Simulation summary

At the r2SCAN level, AlCr₄S₈ in F-43m shows a D_calc of 3.39 g/cc, a formation energy ΔEcp relative to the most competing phases of 21 meV atom⁻¹, a cohesive energy per atom of 4.20 eV atom⁻¹ and an electronic density of states at the Fermi level N(EF) of 0.70 per eV per atom.
According to r2SCAN, CaSi₂O₅ in Pbam has a D_calc of 3.84 g/cc, a formation energy ΔEcp relative to the most competing phases of 141 meV atom⁻¹ and a cohesive energy per atom of 6.24 eV atom⁻¹.